Ba8As5Br (space group I-4) by r2SCAN + SOC => valence-band Δ<sub>SO</sub> 0.24 eV, VB spin splitting 23 meV, valence-band spin-splitting constant 0.24 eV Å, spin splitting of the conduction band 0.00 meV